First-principles data

RPBE predicts that the (0001) surface of Y2CoNi5 (space group R3m) (remark: on the first side of (0001), next to Co, Ni and Y) has a dissociation barrier of adsorbed N$_{2}$ (RPBE) of 1.54 eV, an E$_{a}$(N$_{2}$(g) dissociative adsorption, RPBE) of 0.15 eV, an E$_{ads}$(dissociated N$_{2}$, adjacent fragments, RPBE) of -0.42 eV and a transition-state energy E$_{TS}$ for dissociative adsorption of N$_{2}$ with the RPBE functional of 0.15 eV. RPBE predicts that the (10-17) surface of Hf2Zr2N3 (space group R-3m) (remark: on (10−17), next to Hf) has a dissociation barrier of adsorbed N$_{2}$ (RPBE) of 0.40 eV and an E$_{ads}$(dissociated N$_{2}$, adjacent fragments, RPBE) of -5.23 eV. RPBE gives MoHfGe (210) (space group Pnma) (remark: on (210), next to Hf and Mo) a dissociation barrier of adsorbed N$_{2}$ (RPBE) of 0.86 eV and an E$_{ads}$(dissociated N$_{2}$, adjacent fragments, RPBE) of -1.35 eV. RPBE predicts that IrRu$_{3}$ (0001) (space group P6$_{3}$/mmc) (remark: on (0001), next to Ir and Ru) has a dissociation barrier of adsorbed N$_{2}$ (RPBE) of 2.20 eV, an E$_{a}$(N$_{2}$(g) dissociative adsorption, RPBE) of 1.87 eV, an E$_{ads}$(dissociated N$_{2}$, adjacent fragments, RPBE) of 1.10 eV and a transition-state energy E$_{TS}$ for dissociative adsorption of N$_{2}$ with the RPBE functional of 1.871 eV. RPBE predicts that ZnCo$_{2}$Zr$_{2}$ (112) (space group Immm) (remark: on (112), next to Co and Zr) has a dissociation barrier of adsorbed N$_{2}$ (RPBE) of 0.63 eV, an E$_{a}$(N$_{2}$(g) dissociative adsorption, RPBE) of 0.12 eV and an E$_{ads}$(dissociated N$_{2}$, adjacent fragments, RPBE) of -2.03 eV. RPBE predicts that In$_{9}$Ni$_{13}$ (023) (space group C2/m) (remark: on (023), next to In and Ni) has a dissociation barrier of adsorbed N$_{2}$ (RPBE) of 2.70 eV, an E$_{a}$(N$_{2}$(g) dissociative adsorption, RPBE) of 2.30 eV, an E$_{ads}$(dissociated N$_{2}$, adjacent fragments, RPBE) of 1.62 eV and a transition-state energy E$_{TS}$ for dissociative adsorption of N$_{2}$ with the RPBE functional of 2.299 eV. RPBE gives CoTh$_{2}$C (010) (space group Cmcm) (remark: on the Th side of (010), nearest to Co and Th) a dissociation barrier of adsorbed N$_{2}$ (RPBE) of 0.62 eV and an E$_{a}$(N$_{2}$(g) dissociative adsorption, RPBE) of 0.33 eV. RPBE predicts that the (010) surface of WMo (space group Cmmm) (remark: on (010), next to Mo and W) has a dissociation barrier of adsorbed N$_{2}$ (RPBE) of 0.45 eV and an E$_{ads}$(dissociated N$_{2}$, adjacent fragments, RPBE) of -2.54 eV. RPBE gives hexagonal SnMn$_{3}$ (10-10) (space group P6$_{3}$/mmc) (remark: on the first side of (10−10), next to Mn) a dissociation barrier of adsorbed N$_{2}$ (RPBE) of 1.26 eV, an E$_{a}$(N$_{2}$(g) dissociative adsorption, RPBE) of 0.88 eV and a transition-state energy E$_{TS}$ for dissociative adsorption of N$_{2}$ with the RPBE functional of 0.881 eV. RPBE gives Ga$_{2}$Co$_{3}$Mn$_{3}$ (001) (space group Pmmm) (remark: on the MnCo side of (001), next to Co and Mn) a dissociation barrier of adsorbed N$_{2}$ (RPBE) of 1.28 eV, an E$_{a}$(N$_{2}$(g) dissociative adsorption, RPBE) of 0.73 eV, an E$_{ads}$(dissociated N$_{2}$, adjacent fragments, RPBE) of -1.58 eV and a transition-state energy E$_{TS}$ for dissociative adsorption of N$_{2}$ with the RPBE functional of 0.726 eV. RPBE gives the (103) surface of LaCu2Ge2 (space group I4/mmm) (remark: on (103), next to Ge and La) a dissociation barrier of adsorbed N$_{2}$ (RPBE) of 2.68 eV, an E$_{a}$(N$_{2}$(g) dissociative adsorption, RPBE) of 2.55 eV and a transition-state energy E$_{TS}$ for dissociative adsorption of N$_{2}$ with the RPBE functional of 2.553 eV. RPBE predicts that Al$_{2}$CoMn (102) (space group P4/mmm) (remark: on (102), next to Al and Mn) has a dissociation barrier of adsorbed N$_{2}$ (RPBE) of 1.24 eV, an E$_{a}$(N$_{2}$(g) dissociative adsorption, RPBE) of 1.08 eV, an E$_{ads}$(dissociated N$_{2}$, adjacent fragments, RPBE) of -0.37 eV and a transition-state energy E$_{TS}$ for dissociative adsorption of N$_{2}$ with the RPBE functional of 1.08 eV. RPBE gives AlNi$_{2}$Ho$_{2}$ (112) (space group Immm) (remark: on (112), next to Al, Ho and Ni) a dissociation barrier of adsorbed N$_{2}$ (RPBE) of 0.79 eV, a transition-state energy E$_{TS}$ for dissociative adsorption of N$_{2}$ with the RPBE functional of 0.173 eV and an E$_{ads}$(dissociated N$_{2}$, adjacent fragments, RPBE) of -1.64 eV. RPBE predicts that the (001) surface of Hf3TiN2 (space group Amm2) (remark: on the Ti side of (001), next to Hf and Ti) has a dissociation barrier of adsorbed N$_{2}$ (RPBE) of 0.88 eV and an E$_{ads}$(dissociated N$_{2}$, adjacent fragments, RPBE) of -3.73 eV. RPBE predicts that Ti$_{4}$HfN$_{4}$ (31-2) (space group C2/m) (remark: on (31−2), next to Ti) has a dissociation barrier of adsorbed N$_{2}$ (RPBE) of 0.76 eV and an E$_{ads}$(dissociated N$_{2}$, adjacent fragments, RPBE) of -1.00 eV. RPBE gives Ni$_{4}$Dy$_{3}$Si$_{4}$ (107) (space group Immm) (remark: on (107), next to Dy, Ni and Si) a dissociation barrier of adsorbed N$_{2}$ (RPBE) of 0.97 eV, an E$_{a}$(N$_{2}$(g) dissociative adsorption, RPBE) of 0.42 eV, an E$_{ads}$(dissociated N$_{2}$, adjacent fragments, RPBE) of -0.40 eV and a transition-state energy E$_{TS}$ for dissociative adsorption of N$_{2}$ with the RPBE functional of 0.425 eV.